We ran HSE on B₂Al₂NP₃ (#156) (+1% uniaxial strain along [11-20], other dimensions held) and found that its calculated E_gap is 0.46 eV.
We ran r²SCAN on the Co-Pd-Fe compound Co₂Pd₃Fe (#25) (-1.5% uniaxial strain along [001], other dimensions held) and found that its net magnetic moment μ is 1.33 μ_B/atom.
We ran SOGGA11 on Al₆TeO₁₂ (#148) and found that its average electronic part of the relative permittivity is 3.552, its static refractive index n(0) averaged over directions is 1.885 and its birefringence (ne − no) is -0.019.
We ran MACE-MPA-0 (machine-learned potential) on ThCuPO (P4/nmm) and found that its formation energy per atom is -2.07 eV atom⁻¹.
When the copper mercury indium sulfide CuHg₂InS₄ (#8) is calculated with r²SCAN, the formation energy per atom is -0.40 eV atom⁻¹.
When the lithium cadmium phosphide Li₄CdP₂ (#166) is calculated with r²SCAN, the calculated E_gap is 0.88 eV.
We ran EAM (force field) on the Co-Pt compound CoPt₇ (#139) and found that its lowest optical-branch frequency at the BZ center (negative for an imaginary mode) is 76.53 cm-1.
We ran PET-OMAD-S (machine-learned potential) on the copper tin telluride Cu₂Sn₂Te₃ (#14) (at 4 GPa) and found that its atomic volume is 22.3 Å³ per atom.
When the silver aluminum sulfide AgAl₂S₄ (#111) (+1.5% biaxial strain in the (001) plane) is calculated with N12, the atomic volume is 21.7 Å³ per atom.
When C₃H₃IN₂O₃ (#11) is calculated with r2SCAN+D3(BJ) (remark: doubtful), the directionally averaged hole effective mass (harmonic mean) is 2.094 m_0.
When Pb₃SiSe (#74) is calculated with vdW-DF-C09, the near-Fermi-level density of states (DOS, window half-width ≈ 0.2 eV) is 0.380 states/eV per atom.
We ran PBEsol+SOC on the manganese rhodium cobalt germanide MnRhCoGe (#216) (-2% uniaxial strain along [111]) and found that its near-Fermi-level density of states (DOS, window half-width ≈ 0.2 eV) is 0.303 states/eV per atom, its largest local magnetic moment (spin contribution) is 3.314 μB and its maximum absolute site-resolved orbital moment m_orb is 0.037 μB.